[HSE06 ΔSCF on r2SCAN geometries] amorphous InGaZnO4 quenched at 3 K/ps, O atom (neighbours Zn at 1.97 Å (which has 4 O), Zn at 1.98 Å (4 O), In at 2.22 Å (6 O), In at 2.35 Å (5 O); 2.48 Å from the defect) at an O vacancy holding one H (charge +1; as H on metal; the missing O was bonded to 2 In and 1 Zn; nearest metals Zn at 2.1 Å, In at 2.1 Å, In at 2.1 Å, Ga at 3.0 Å and Zn at 3.5 Å) (remark: not checked against measurements; a learned potential made the glass; without the cell's charged background, about 0.2 eV higher per unit of positive charge): O 1s BE shift vs. mean O BE of the defect-free film = -0.01 eV
[PBEsol ΔSCF on r2SCAN+rVV10 geometries] amorphous SiO2 with a surface Si-CH3 density of 4.1 nm⁻², O atom (in C5H2F6O2; bonded to H and C; donating an H bond to O) of reacted hexafluoroacetylacetone (enol) (turned into C6H5F6O2 (with CH3 from the slab, on Si)), surface concentration Γ = 0.69 nm⁻² (remark: not checked against measurements; one small patch, and a learned potential made the glass; other products may be lower): core-level O 1s binding-energy shift (relative to O bonded to H and C in gaseous Hhfac) = -1.90 eV